First-principles data

Formula, System, Theory, Remark, Result
non-crystalline Ga-Zn oxide of metal composition Ga:Zn = 5:1, "O atom (bonded to 2 Ga; 3.73 Å from the defect) at interstitial H (charge +1; as a hydroxyl; nearest metals Ga at 2.3 Å, Zn at 2.4 Å, Zn at 2.8 Å, Ga at 3.0 Å and Ga at 3.3 Å)", LAK on r²SCAN geometries, such values missed their lab check; a learned potential made the glass, C_Q (e²qQ/h) of ¹⁷O 4.23 MHz
amorphous indium gallium zinc oxide with an atomic ratio of In:Ga:Zn = 3:1:1, "O atom (bonded to 2 In, 1 Ga and 1 Zn; 3.06 Å from the defect) at interstitial H (charge -1; as a hydroxyl; nearest metals Zn at 2.3 Å, In at 2.5 Å, Zn at 2.5 Å, In at 2.7 Å and In at 3.0 Å)", r2SCAN, "such values missed their lab check; a learned potential made the glass; metals trap two of the electrons, and in HSE06 such forms are almost never as stable as charge +1", C_Q (e²qQ/h) of ¹⁷O 2.67 MHz; η (EFG) 0.62
non-crystalline Ga-Zn oxide of metal composition Ga:Zn = 2:1, "O atom (bonded to 1 Ga and 2 Zn; 3.60 Å from the defect) at an O vacancy (charge +2; the missing O was bonded to 2 Ga and 1 Zn; nearest metals Zn at 2.2 Å, Ga at 2.9 Å, Ga at 3.4 Å, Ga at 3.4 Å and Zn at 3.4 Å)", LAK on r²SCAN geometries, "such values missed their lab check; a learned potential made the glass; includes a lasting rearrangement of the glass; the sign means little, as η is near 1", C_Q (e²qQ/h) of ¹⁷O 4.55 MHz
amorphous In-Ga oxide (In:Ga = 2:1), "O atom (bonded to 3 In; 2.74 Å from the defect) at an O vacancy holding two H (charge +2; as one H on metal and a hydroxyl; the missing O was bonded to 2 In and 1 Ga; nearest metals Ga at 1.9 Å, In at 2.2 Å, In at 2.2 Å, In at 3.4 Å and In at 3.7 Å)", r2SCAN, such values missed their lab check; a learned potential made the glass, C_Q (e²qQ/h) of ¹⁷O 2.62 MHz; η (EFG) 0.49
amorphous indium gallium zinc oxide with an atomic ratio of In:Ga:Zn = 5:1:3, "O atom (bonded to 4 In; to 4 In and 1 Zn without the defect; 3.00 Å from the defect) at an O vacancy holding one H (charge -1; as H on metal; the missing O was bonded to 2 In and 2 Zn; nearest metals In at 1.6 Å, In at 2.0 Å, Zn at 2.1 Å, Zn at 3.2 Å and Zn at 3.5 Å)", r2SCAN, "such values missed their lab check; a learned potential made the glass; metals trap two of the electrons, and in HSE06 such forms are almost never as stable as charge +1", C_Q (e²qQ/h) of ¹⁷O -2.43 MHz; η (EFG) 0.74
non-crystalline In-Zn oxide of metal composition In:Zn = 1:5, "O atom (bonded to 2 In and 2 Zn; 2.80 Å from the defect) at an O vacancy holding two H (charge +2; as one H on metal and a hydroxyl; the missing O was bonded to 2 In and 2 Zn; nearest metals Zn at 1.9 Å, Zn at 1.9 Å, In at 2.6 Å, In at 2.9 Å and Zn at 3.3 Å)", HSE06 on r²SCAN geometries, such values missed their lab check; a learned potential made the glass, C_Q (e²qQ/h) of ¹⁷O 2.86 MHz
amorphous indium gallium zinc oxide with an atomic ratio of In:Ga:Zn = 2:3:1, "O atom (bonded to 3 In; 3.01 Å from the defect) at interstitial H (charge +1; as a hydroxyl; nearest metals Zn at 2.5 Å, In at 2.7 Å, Zn at 2.7 Å, In at 2.8 Å and Ga at 3.1 Å)", HSE06 on r²SCAN geometries, such values missed their lab check; a learned potential made the glass; includes a lasting rearrangement of the glass, C_Q (e²qQ/h) of ¹⁷O 5.43 MHz
amorphous indium gallium zinc oxide with an atomic ratio of In:Ga:Zn = 1:2:1, "O atom (bonded to 2 In, 1 Ga and 1 Zn; 3.21 Å from the defect) at an O vacancy with one H 3.9 Å away (charge -1; as H on metal; the missing O was bonded to 2 Ga and 1 Zn; the metals nearest to the vacant site are Ga at 1.3 Å, Ga at 2.1 Å, In at 2.1 Å, Ga at 3.3 Å and Ga at 3.4 Å)", LAK on r²SCAN geometries, "such values missed their lab check; a learned potential made the glass; metals trap two of the electrons, and in HSE06 such forms are almost never as stable as charge +1", C_Q (e²qQ/h) of ¹⁷O -1.61 MHz
amorphous indium gallium zinc oxide with an atomic ratio of In:Ga:Zn = 10:1:1, "O atom (bonded to 2 In and 1 Zn; 3.07 Å from the defect) at interstitial H (charge -1; as H on metal; nearest metals In at 1.9 Å, In at 2.2 Å, Ga at 2.9 Å, Zn at 2.9 Å and In at 3.1 Å)", LAK on r²SCAN geometries, such values missed their lab check; a learned potential made the glass; usually not the lowest form at this charge, C_Q (e²qQ/h) of ¹⁷O 3.95 MHz
amorphous indium gallium zinc oxide with an atomic ratio of In:Ga:Zn = 5:1:6, "O atom (bonded to 2 In, 1 Ga and 1 Zn at 1.82 to 2.19 Å), defect-free, quenched sample 7", HSE06 on r²SCAN geometries, "such values missed their lab check; a learned potential made the glass; the sign means little, as η is near 1", C_Q (e²qQ/h) of ¹⁷O -2.23 MHz
non-crystalline Ga-Zn oxide of metal composition Ga:Zn = 1:5, "O atom (bonded to 2 Ga and 2 Zn; to 2 Ga and 1 Zn without the defect; 3.54 Å from the defect) at interstitial H (charge -1; as a hydroxyl; nearest metals Zn at 2.4 Å, Zn at 2.6 Å, Zn at 2.7 Å, Zn at 2.7 Å and Zn at 2.7 Å)", LAK on r²SCAN geometries, "such values missed their lab check; a learned potential made the glass; metals trap two of the electrons, and in HSE06 such forms are almost never as stable as charge +1; includes a lasting rearrangement of the glass", C_Q (e²qQ/h) of ¹⁷O 3.23 MHz
non-crystalline In-Ga oxide of metal composition In:Ga = 1:2, "O atom (bonded to 2 In and 1 Ga at 1.91 to 2.15 Å) (the lower in coupling of 2 such), defect-free, quenched sample 3", HSE06 on r²SCAN geometries, such values missed their lab check; a learned potential made the glass, C_Q (e²qQ/h) of ¹⁷O -2.80 MHz
amorphous indium gallium zinc oxide with an atomic ratio of In:Ga:Zn = 3:2:1, "O atom (bonded to 2 In and 2 Ga; 2.55 Å from the defect) at interstitial H (charge -1; as a hydroxyl; nearest metals Zn at 2.4 Å, Zn at 2.6 Å, Ga at 2.7 Å, In at 2.7 Å and In at 3.0 Å)", HSE06 on r²SCAN geometries, "such values missed their lab check; a learned potential made the glass; metals trap two of the electrons, and in HSE06 such forms are almost never as stable as charge +1; includes a lasting rearrangement of the glass", C_Q (e²qQ/h) of ¹⁷O 3.68 MHz
non-crystalline In-Ga oxide of metal composition In:Ga = 3:1, "O atom (bonded to 2 In and 1 Ga; 2.34 Å from the defect) at interstitial H (charge -1; as H on metal; nearest metals Ga at 1.6 Å, Ga at 2.9 Å, In at 2.9 Å, In at 3.0 Å and Ga at 3.2 Å)", HSE06 on r²SCAN geometries, such values missed their lab check; a learned potential made the glass; usually not the lowest form at this charge, C_Q (e²qQ/h) of ¹⁷O 6.50 MHz
amorphous In-Ga-Zn oxide (In:Ga:Zn = 1:4:1), "O atom (bonded to 3 Ga and 1 Zn at 1.87 to 2.12 Å), defect-free, quenched sample 5", r2SCAN, such values missed their lab check; a learned potential made the glass, C_Q (e²qQ/h) of ¹⁷O -3.01 MHz; η (EFG) 0.21
non-crystalline In-Ga oxide of metal composition In:Ga = 1:5, "O atom (bonded to 2 In and 2 Ga at 1.91 to 2.19 Å), defect-free, quenched sample 6", HSE06 on r²SCAN geometries, such values missed their lab check; a learned potential made the glass, C_Q (e²qQ/h) of ¹⁷O 4.11 MHz
non-crystalline In-Zn oxide of metal composition In:Zn = 5:1, "O atom (bonded to 2 In and 1 Zn; 1.77 Å from the defect) at interstitial H (charge +1; as a hydroxyl; nearest metals Zn at 2.3 Å, In at 2.4 Å, In at 2.4 Å, In at 2.6 Å and In at 3.7 Å)", HSE06 on r²SCAN geometries, such values missed their lab check; a learned potential made the glass, C_Q (e²qQ/h) of ¹⁷O 4.39 MHz
non-crystalline Ga₂O₃, "O atom (bonded to 3 Ga; 2.77 Å from the defect) at an O vacancy (charge 0; the missing O was bonded to 3 Ga; nearest metals Ga at 1.5 Å, Ga at 1.6 Å, Ga at 2.1 Å, Ga at 3.2 Å and Ga at 3.4 Å)", LAK on r²SCAN geometries, such values missed their lab check; a learned potential made the glass, C_Q (e²qQ/h) of ¹⁷O 4.49 MHz
amorphous indium gallium zinc oxide with an atomic ratio of In:Ga:Zn = 2:1:2, "O atom (bonded to 3 In and 1 Zn; to 2 In and 1 Zn without the defect; 2.51 Å from the defect) at interstitial H (charge -1; as H on metal; nearest metals In at 1.8 Å, In at 2.0 Å, Zn at 2.4 Å, Zn at 2.7 Å and In at 3.2 Å)", LAK on r²SCAN geometries, such values missed their lab check; a learned potential made the glass; usually not the lowest form at this charge, C_Q (e²qQ/h) of ¹⁷O 1.63 MHz
amorphous indium gallium zinc oxide with an atomic ratio of In:Ga:Zn = 1:1:2, "O atom (bonded to 2 In, 1 Ga and 1 Zn at 1.90 to 2.25 Å), defect-free, quenched sample 7", r2SCAN, such values missed their lab check; a learned potential made the glass, C_Q (e²qQ/h) of ¹⁷O -2.05 MHz; η (EFG) 0.31
non-crystalline In-Zn oxide of metal composition In:Zn = 2:1, "O atom (neighbours Zn at 2.03 Å (which has 4 O), In at 2.14 Å (5 O), In at 2.25 Å (6 O), In at 2.29 Å (6 O); 2.67 Å from the defect) at an O vacancy (charge 0; the missing O was bonded to 3 In and 1 Zn; nearest metals In at 1.7 Å, In at 2.2 Å, Zn at 2.3 Å, In at 2.7 Å and Zn at 3.4 Å)", HSE06 on r²SCAN geometries, such values missed their lab check; a learned potential made the glass; it may ionize in a larger cell, C_Q (e²qQ/h) of ¹⁷O 2.36 MHz; η (EFG) 0.60
amorphous InGaZnO4 (cooled at 270 K/ps), "O atom (bonded to 1 In, 1 Ga and 2 Zn; 2.75 Å from the defect) at interstitial H (charge +1; as a hydroxyl; nearest metals Zn at 2.3 Å, Zn at 2.5 Å, Ga at 2.7 Å, Ga at 3.0 Å and In at 3.0 Å)", r2SCAN, such values missed their lab check; a learned potential made the glass, C_Q (e²qQ/h) of ¹⁷O -3.13 MHz; η (EFG) 0.59
amorphous In-Ga-Zn oxide (In:Ga:Zn = 4:1:1), "O atom (bonded to 3 In; 3.78 Å from the defect) at interstitial H (charge -1; as H on metal; nearest metals Ga at 1.6 Å, In at 2.8 Å, In at 3.1 Å, In at 3.3 Å and Ga at 3.3 Å)", r2SCAN, such values missed their lab check; a learned potential made the glass; usually not the lowest form at this charge, C_Q (e²qQ/h) of ¹⁷O -2.29 MHz; η (EFG) 0.82
amorphous indium gallium zinc oxide with an atomic ratio of In:Ga:Zn = 1:3:6, "O atom (bonded to 1 Ga and 3 Zn; 3.06 Å from the defect) at an O vacancy (charge 0; the missing O was bonded to 1 Ga and 2 Zn; nearest metals Zn at 1.3 Å, Ga at 1.6 Å, Ga at 2.8 Å, Zn at 2.9 Å and Zn at 3.4 Å)", r2SCAN, "such values missed their lab check; a learned potential made the glass; the sign means little, as η is near 1", C_Q (e²qQ/h) of ¹⁷O 2.90 MHz; η (EFG) 0.93